First-principles data

According to r2SCAN-D4/SMD//B3LYP-D4, the reaction of HF with SiH₂F–GeH₃ (model compound for SiGe) that cleaves the Si–Ge linkage in aqueous solution (explicit solvation by 3 further H2O, 1 mol dm⁻³ etchant, by an associative mechanism) (remark: this method missed its lab check; ωB97M-V's barriers for Ge and SiGe are far above those from measured etch rates) has a ΔG‡(25 °C, largest rise from reactants or any earlier minimum) of 64.3 kJ/mol and a per-bond log10 TST rate (rate in s⁻¹) for 1 M etchant at T = 25 °C of 1.5.

According to harmonic transition-state theory on RPBE//rev-vdW-DF2, dissociation of adsorbed C₂H₂ into 2 adsorbed CH on Ru(0001) at an O precoverage of 3.9 nm⁻² (supercell area of 1.02 nm²) has a log10(kf/s⁻¹) at 200 °C of 3.6, a log10(kf/s⁻¹) at 300 °C of 5.2, a log10(kf/s⁻¹) at 400 °C of 6.3 and a log10 of the reverse rate coefficient in s⁻¹ per surface site at 300 °C, for unit coverages of the reacting species of 5.7.

At the r2SCAN+rVV10 level, polar orthorhombic (Pca21) HfO2 with Eu on 12.5% of the cation sites and compensating vacancies on 3.12% of the O sites (stress-free, one quasi-random Hf28Eu4O62 cell) (remark: not checked against measurements) shows an a-axis length of 5.260 Å, a b of 5.068 Å and a c-axis lattice constant of 5.123 Å.

According to r2SCAN+rVV10, the reaction SiH2Cl2(g) + H* → SiH2Cl* + HCl(g) (exchange with a surface group; the two bonds swap partners) at a surface C atom at a step's edge on bilayer-stepped 4H-SiC(0001):H surface (2.62 nm² supercell) has a d(Si–C) at the TS (bond formed) of 2.81 Å, a d(Cl–H) at the TS (bond formed) of 1.29 Å, a R(Si-Cl) in the transition-state geometry, bond broken of 4.27 Å, a R(C-H) in the transition-state geometry, bond broken of 4.00 Å and a lower bound on the imaginary vibrational wavenumber of the transition state of 37 cm^-1.

According to RPBE//r2SCAN+rVV10, the reaction I(g) → I(surface) on initially bare NiAl(110), after adsorbing 1.1 I per nm² (0.92 nm² cell) (remark: r2SCAN+rVV10 missed its lab check) has an integral reaction energy at this coverage, averaged from zero coverage of -2.08 eV.

At the r2SCAN+rVV10 level, Al2 cluster adsorbed on monolayer WSe₂ (lowest-energy structure found, unreacted with the surface) (remark: this method missed its lab check; the program warned about an electronic state) shows an average adatom–adatom binding energy per atom of the cluster, isolated-adatom reference (positive = attractive) of 0.41 eV and a binding energy of one atom to the rest of the adsorbed cluster, relative to an isolated adatom (positive if bound) of 0.82 eV.

According to binary-encounter-Bethe (BEB) theory on Hartree-Fock orbitals with an ωB97M-V threshold, gaseous NiF(OH) (name: fluoro(hydroxo)nickel) (remark: not checked against measurements; Hartree-Fock's electronic state may differ from DFT's) has an electron-impact ionisation rate coefficient for Maxwellian electrons at kT = 2 eV of 4.9e-17 m³/s, an electron-impact ionisation rate coefficient for Maxwellian electrons at kT = 3 eV of 5.2e-16 m³/s, an electron-impact ionisation rate coefficient for Maxwellian electrons at kT = 5 eV of 4.3e-15 m³/s and an electron-impact ionisation rate coefficient for Maxwellian electrons at kT = 10 eV of 2.7e-14 m³/s.

At the optB88-vdW//r2SCAN+rVV10 level, MoCl5 adsorbed on a full inhibitor layer of butanoic acid (bound by nPrCOOH + OH* → C4H7O2* + H2O; 4.5 per nm²) on a-Al₂O₃ slab with 7.2 surface OH per nm² (surface cell area 1.11 nm²) (remark: not checked against measurements; one patch of a glass that a learned potential made; the slab has a lower form) shows a molecular adsorption energy (negative if bound) of -0.75 eV.